Simulation summary

* Au3CuSn4 (Pmma): DFT (PBEsol) lattice constant a 5.445 Å, lattice constant b 4.232 Å, lattice constant c 14.96 Å, density 10.88 g/cm³, mean distance to the nearest neighbour 2.739 Å, shortest distance from Cu to its first shell of neighbours 2.659 Å
* AgCuNiSn (Pmm2, #25): DFT (PBEsol) formation energy 0.0 eV/atom
* CoTiNi2Ge4 (Pm, #6): DFT (PBE) (remark: doubtful: it includes the strain energy of another functional's geometry) formation energy -0.2 eV/atom
* WMoN2 (P-3m1, #164): PET-OMAD-S (machine-learned potential) (remark: without LO-TO splitting) highest zone-center phonon frequency 629 cm-1
* ZrGe2SiO8 (C2, #5), C2-ordered, unlike-pair fraction 50%: SevenNet-0 (machine-learned potential) volume 18 Å³/atom
* Al4TeSeS2 (P3m1, #156): PBE+D3(BJ) lowest optical phonon at the zone centre (negative if imaginary) 24.17 cm⁻¹
* Ag2Co3F8 (R-3m, #166): rev-vdW-DF2 density 4.914 g/cm³, mean distance to the nearest neighbour 2.097 Å, lattice constant a 6.226 Å, lattice constant c 16.44 Å, mean distance from the Ag site to its 3 nearest neighbours 2.393 Å
* TaS2, sheet, -0.8% biaxial strain in its plane: CHGNet 0.3.0 (machine-learned potential) lowest optical phonon at the zone centre (negative if imaginary) 148.4 cm⁻¹
* TaW2MoS8 (Pmm2, #25), under uniaxial strain of -1% in the [100] direction: GFN1-xTB (tight binding) density of states within about 0.4 eV of the Fermi level 0.368 states/eV per atom, energy relative to the unstrained cell 0.926 meV/atom, uniaxial stress, positive in tension -1.868 GPa
* HfGeO4 (P-4m2): BLYP formation energy -2.3 eV/atom
* ScGe2SbTe5 (P3m1, #156): DFT (PBE) theoretical smallest direct gap 0.414 eV
* W2Mo2Se7Te (P3m1, #156): GFN1-xTB (tight binding) elastic constant C13 13.67 GPa, elastic constant C33 93.01 GPa, elastic constant C44 13.38 GPa, Poisson's ratio (Hill average) 0.238
* WTiC2 (Pmm2, #25): PW91 density of states within about 0.2 eV of the Fermi level 0.820 states/eV per atom, mean Fermi velocity 2.658 10⁵ m/s
* ZrTiGe2 (P2/m): DFT (PBEsol) volume 17 Å³/atom
* SrTiSi2 (Pmc2_1, #26): PET-OMAD-S (machine-learned potential) shear modulus (Hill average) 49.03 GPa, Young's modulus (Hill average) 115.9 GPa
* ScGaN2 (Pna2_1, #33): DFT-LDA volume 12 Å³/atom